Simulation summary

tetragonal CsMg4SbBi2 (space group #123) was studied in LDA (remark: doubtful), where its electron effective mass m* equals 0.27 m_e.
Within LAK, rhombohedral HfSiC2 (space group #160) (remark: doubtful) is found to have an electron effective mass m* of 0.69 m_e.
Within PBEsol+D3(BJ), monoclinic copper aluminum ditelluride (space group #6) (remark: doubtful) is found to have an electron effective mass m* of 0.47 m_e.
Within PBEsol, rhombohedral Al2ScGaN4 (space group #160) is found to have an electron effective mass m* of 0.52 m_e.
Within r2SCAN, CaHfN2 (space group I41/amd) is found to have an electron effective mass m* of 0.18 m_e.
monoclinic RbIBr (space group #12) was studied in r2SCAN, where its electron effective mass m* equals 0.83 m_e.
rhombohedral B5P2As2Sb (space group #160) was studied in TASK, where its electron effective mass m* equals 0.29 m_e.
Within r2SCAN+D3(BJ), Zn2Cd3Te5 (space group I-4m2) is found to have an electron effective mass m* of 0.10 m_e.
triclinic Sr4Br3ClI4 (space group #1) was studied in rVV10, where its electron effective mass m* equals 0.31 m_e.
tetragonal Zn2SnSe4 (space group #121) was studied in PBEsol+U, where its electron effective mass m* equals 0.15 m_e.
Within PBEsol, Sr2TlIO6 (space group R3) is found to have an electron effective mass m* of 0.98 m_e.
ScIn3GaN5 (space group R3m) was studied in r2SCAN+rVV10, where its electron effective mass m* equals 0.13 m_e.
Within LDA, RbNa5H6 (space group P-62m) is found to have an electron effective mass m* of 0.53 m_e.
monoclinic Ca6SeSTe4 (space group #12) was studied in r2SCAN (remark: doubtful), where its electron effective mass m* equals 0.38 m_e.
Within vdW-DF3-opt1, Ca3Mg2Cu2As4 (space group P-3m1) (remark: doubtful: the gap is so narrow that the bands may be inverted) is found to have an electron effective mass m* of 0.39 m_e.
Within PBEsol, tetragonal PbSiS4 (space group #82) is found to have an electron effective mass m* of 0.59 m_e.
Within PBEsol, rhombohedral LiSbSe2 (space group #166) is found to have an electron effective mass m* of 0.17 m_e.
Within rev-vdW-DF2, InWN3 (space group P21/m) is found to have an electron effective mass m* of 0.93 m_e.
rhombohedral YInSe2 (space group #166) was studied in PBEsol (remark: doubtful), where its electron effective mass m* equals 0.60 m_e.
triclinic GaAsS3Se (space group #1) was studied in LDA, where its electron effective mass m* equals 0.59 m_e.
Within r2SCAN, monoclinic In5Br3I2 (space group #12) is found to have an electron effective mass m* of 0.28 m_e.
Within MVS, rhombohedral ZnSeSC2O6F6 (space group #146) is found to have an electron effective mass m* of 1.19 m_e.
Within HISS, trigonal ScPbIO6 (space group #149) is found to have an electron effective mass m* of 0.74 m_e.
Within r2SCAN+D3(BJ), rhombohedral Rb3AlGa2Bi3H3 (space group #146) is found to have an electron effective mass m* of 0.03 m_e.